Calculated properties

NbSiC2(11-20) surface (R3m, #160), 4.8 Å thick layer; r2SCAN+rVV10; vacuum work function 4.3 eV
In3Al2As2Sb3(100) surface (Imm2, #44), 6.7 Å thick layer; rev-vdW-DF2; electron affinity (EA) 4.6 eV
Sn2GeSeTe2 (Cm, #8), point defect I_Te (site 2 of 4), 12.5% I doping; PBE; calculated widest gap in the density of states around EF 0.254 eV; calculated E_gap (HOMO-LUMO) 0.000 eV
Ti5Te2Se2 (C2/m, #12); PET-OMat-S (machine-learned potential); ΔHf -0.9 eV per atom
CrCl3 (P3_212, #153), atomically thin sheet, 2-layer; rev-vdW-DF2; maximum site-projected spin moment 2.843 μ_B
Fe2Pt3Ni(001) surface (P2/m, #10), 13.2 Å thick layer; RPBE; density of electronic states g(E) within roughly 0.2 eV on either side of the Fermi level 1.002 states/eV per atom; spin polarization around the Fermi energy -60.19 %; maximum site-projected spin moment 3.107 μ_B
MnFePtCo(110) surface (P4mm, #99), 6.1 Å thick layer; r2SCAN; magnetization M 2.3 μB/atom
HfSSe (C2/m, #12), atomically thin sheet, 5-layer; r2SCAN+D3(BJ); IP 6.1 eV
Ta2W2CN3 (Cmm2), Hf substituting for W, 1 in 8; r2SCAN; density of electronic states g(E) within roughly 0.4 eV on either side of the Fermi level 0.125 states/eV per atom
cubic AlP, point defect Pb_Al, substitution level 1/16; LDA (remark: doubtful: it includes the strain energy of another functional's geometry); ΔE_sub 2.6 eV
MgZnSiO4 (Imma, #74), point defect Sb_Si, substitution level 1/4; PBE; a 5.860 angstrom; lattice constant b 5.971 angstrom; c 8.384 angstrom; mean dopant-site bond length (CN = 4) 2.013 angstrom; relative change in mean atomic volume 6.352 %
Nb3AlC2 (P63/mmc); PW91; density of electronic states g(E) within roughly 0.4 eV on either side of the Fermi level 0.286 states/eV per atom
Sr2GaAl2Ge (Pmm2, #25), neutral point defect V_Ge, 24-atom cell, chemical potentials of the pure elements; MACE-MPA-0 (machine-learned potential); formation enthalpy 2.2 eV
Sr2ZnN2 (I4/mmm, #139), point defect Sc_Sr, substitution level 1/10; PBE; total magnetization of the cell 0.911 μ_B; maximum site-projected spin moment 0.077 μ_B
rutile-type IrO2; rVV10 (remark: doubtful: it includes the strain energy of another functional's geometry); ΔHf -1.0 eV per atom [measured: formation enthalpy -240.2 kJ/mol, or -0.8298 eV/atom]
BaCdSbF (P4/nmm), (100) surface, 4.6 Å film; PBE; ⟨dNN⟩ 2.689 angstrom; film thickness (nucleus to nucleus) 3.362 angstrom; smallest interatomic separation 2.540 angstrom
TiPtSe4 (C2/m, #12); PBE+D3(BJ); mass density 7.440 g/cm³; ⟨dNN⟩ 2.543 angstrom; a 12.73 angstrom; lattice constant b 3.618 angstrom; c 6.076 angstrom; conventional unit-cell parameter β 117.0 degrees
B1 ScN(110) surface, 4.7 Å thick layer; PBEsol; surface energy γ 3.3 J/m2
bcc Fe (Im-3m); revPBE; density of electronic states g(E) within roughly 0.4 eV on either side of the Fermi level 0.918 states/eV per atom; spin polarization around the Fermi energy 30.69 %; maximum site-projected spin moment 2.124 μ_B [measured: ordered moment 2.2 μB (bcc, for Fe, 0 K, neutron diffraction)]
Sc3InGa2N6 (P3m1, #156); LDA; hole effective mass (harmonic mean over directions) 0.640 m_0; mixing energy relative to ScInN2 and ScGaN2 in the P3m1 structure 21.52 meV per atom
SrMgSe2 (P4/mmm, #123); PET-OMAD-S (machine-learned potential); frequency of the lowest Γ-point optical mode (negative values denote imaginary frequencies) -51.26 cm⁻¹
MoSTe (R3m), sheet, 2 layers; r2SCAN (remark: doubtful); IP 6.1 eV
Ga3P2As(010) surface (Cm, #8), 17.5 Å thick layer; PBEsol; ⟨dNN⟩ 2.360 angstrom; film thickness (nucleus to nucleus) 16.25 angstrom; smallest interatomic separation 2.317 angstrom
NaMoO2(11-20) surface (R-3m, #166), 4.2 Å thick layer; PBEsol; vacuum work function 2.4 eV